compound & case & functional & remark & E_seg relative to a substitutional site in bulk Cu (negative if bound) [eV] \\
\hline
F at the Cu(111)/Ta-terminated rock-salt TaN(111) coincidence interface & Cu-site substitutional solute 0.2 Å off the interface plane, 1 solute per 0.72 nm², 13:9 surface-cell ratio, 13.9° in-plane rotation, TaN under -2.3% and -2.3% strain & DFT-r2SCAN & not checked against measurements; an idealized interface, with no sites tried inside the TaN; the partner has distorted; the solute relaxes over 1 Å off that site & -1.06 \\
P impurity in the Σ27 (115)/[1-10] symmetrical tilt grain boundary of fcc Cu & Cu-site substitution at the loosest site, GB area per solute 1.00 nm² & DFT-r2SCAN & this method missed its lab check & 0.15 \\
Be segregated to the coincidence interface between Cu(111) and Ru(0001) & Cu-site substitution (most open site), one solute atom every 0.72 nm², 13:12 lattice match of surface cells, rotated 16.1°, Ru under -2.7% and -2.7% strain & DFT-r2SCAN & not checked against measurements; an idealized interface, with no sites tried inside the Ru & -0.21 \\